VRu3Si2 (P4/mmm), (110) surface, 4.1 Å film by HSE => electronic DOS in a window of about ±0.2 eV centered on the Fermi energy 0.386 states/eV per atom, spin polarisation of the electronic states near the Fermi level -0.38 %, maximum local spin moment 1.294 μ_B
rhombohedral Nb₃TiC₃ (R3m), (112̄0) surface, 4.6 Å film by HSE (remark: doubtful: it includes the strain energy of another functional's geometry) => γ_surf 3.25 J/m²
tetragonal VMgGe (P4/nmm) by OFR2 (remark: doubtful: it includes the strain energy of another functional's geometry) => formation energy per atom -0.28 eV/atom
trigonal ZnMg₅O₆ (P3̄m1), V_O× (site 3 of 3), 48-atom cell by r²SCAN => average outward displacement of the defect's nearest neighbors -0.037 Å, max. displacement of host atoms 0.121 Å
RhAu8 (I4/mmm) by GGA-PBEsol => lowest Γ-point phonon frequency excluding acoustic modes (imaginary reported as negative) 73.21 cm^-1
Zr3InC (Cmcm), Sn substituting for In, 1 in 6 by r²SCAN-L => electronic DOS in a window of about ±0.4 eV centered on the Fermi energy 0.632 states/eV per atom
monoclinic Zr₄S₇Se (Cm), free-standing 2D crystal, 2 layers by r²SCAN+D3(BJ) => reciprocal of the direction-averaged inverse hole effective mass 0.277 m₀
hexagonal CoTi₃Zr₃Se₂ (P6̄2m) by MACE-MPA-0 (machine-learned potential) => isotropic shear modulus μ (Hill approximation) 59.16 GPa, Young's modulus (Voigt–Reuss–Hill average) 156.2 GPa, elastic tensor component C11 193.5 GPa, elastic tensor component C12 99.71 GPa, elastic tensor component C13 122.5 GPa, elastic tensor component C33 248.4 GPa
hexagonal PbAt₂ (P6₃mc), free-standing 2D crystal, 4 layers by LDA => electron band mass 0.16 m₀
triclinic BaI₄ (P1̄), (100) surface, 23.0 Å film by r²SCAN => γ_surf 0.15 J/m²
orthorhombic NiFe₃Ti₄ (Pmmm) by vdW-DF3-opt2 => electronic DOS in a window of about ±0.4 eV centered on the Fermi energy 0.817 states/eV per atom
orthorhombic MoHfO₄ (Cmmm) by r²SCAN+rVV10 => electronic DOS in a window of about ±0.2 eV centered on the Fermi energy 0.236 states/eV per atom, spin polarisation of the electronic states near the Fermi level 100 %, maximum local spin moment 1.339 μ_B
tetragonal MnLu₂Se₄ (I4₁/amd), Hf_Lu, 1 in 8 by PBEsol+DMFT => largest local d moment surviving at long times in the paramagnet 4.781 μ_B, largest instantaneous d-shell magnetic moment 4.805 μ_B
AlIr₄, (100) surface slab, about 9 Å thick ({310} on the underlying cubic axes), with Co for the outermost Ir by HSE => magnetization M 0.38 μB/atom
orthorhombic In₆La₅Sr (Immm) by r²SCAN => a 5.603 Å, unit-cell parameter b 7.943 Å, c 16.89 Å, crystallographic density Dx 6.497 g cm⁻³, mean NN distance 3.406 Å, closest atom–atom distance 3.391 Å
tetragonal MgLiBN₂ (I4̄m2) by r²SCAN => V/N 12.6 Å^3/atom
TiHfSSe₃, free-standing 2D crystal by optPBE-vdW => EA 5.55 eV
RuZnSn4 (I4/mcm), Ag substituting for Ru, 1 in 4 by GGA-PBEsol => electronic DOS in a window of about ±0.4 eV centered on the Fermi energy 0.424 states/eV per atom
H-phase AlTi₂C, Ge_C, 1 in 8 by LDA (remark: doubtful: it includes the strain energy of another functional's geometry) => substitution energy 3.90 eV
trigonal Al₆P₂As₃Sb (P3m1) by HSE => calculated widest DOS gap near the Fermi level EF 1.125 eV, calculated E_gap (HOMO-LUMO) 1.125 eV
tetragonal Al₄PtGe (P4/mmm), (101) surface, 3.4 Å film by PET-MAD-S 1.6 (machine-learned potential) => γ_surf 1.11 J/m²
orthorhombic Li₃ClI₂ (Imm2), Br_I, 1 in 10 by PBE0 => calculated widest DOS gap near the Fermi level EF 5.882 eV, calculated E_gap (HOMO-LUMO) 5.882 eV
monoclinic Cr₂Zr₃N₅ (C2/m) by GGA-PBEsol => lowest Γ-point phonon frequency excluding acoustic modes (imaginary reported as negative) 123.9 cm^-1
Ga8As5N3 (I4/mmm) by HSE => electronic DOS in a window of about ±0.4 eV centered on the Fermi energy 0.287 states/eV per atom
K2NiF4-type Ca₂SiO₄, (100) surface, 8.9 Å film by HSE => mean NN distance 1.928 Å, height difference between the highest and lowest nuclei in the film 7.309 Å, closest atom–atom distance 1.702 Å
tetragonal Zn₅AgPt₄ (P4/mmm) by GGA-PBEsol => V/N 14.2 Å^3/atom
TiZrTaSe6 (R3), sheet, 2 layers by r²SCAN+D3(BJ) => work function φ 5.15 eV
orthorhombic SrS₃ (Aea2), (100) surface, 10.1 Å film by MS-B86bl => calculated Eg (direct) 1.587 eV
tetragonal Mo₂WTa₃ (P4/mmm), (110) surface, 4.5 Å film by r²SCAN => electronic DOS in a window of about ±0.2 eV centered on the Fermi energy 1.139 states/eV per atom
chalcopyrite AgInS2 (I-42d), Rh substituting for Ag, 25% Rh by LDA (remark: doubtful) => total spin moment ms of the cell 0.374 μ_B, maximum local spin moment 0.231 μ_B
RbLiSnF6 (P312), neutral H interstitial, 27-atom cell by HSE => calculated widest DOS gap near the Fermi level EF 4.178 eV, calculated E_gap (HOMO-LUMO) 2.060 eV, total spin moment ms of the cell 1 μ_B
tetragonal Sn₂RhNiLa (P4/nmm), Rh_Ni×, 30-atom cell, from the pure elements by HSE (remark: doubtful: it includes the strain energy of another functional's geometry) => E_f -0.74 eV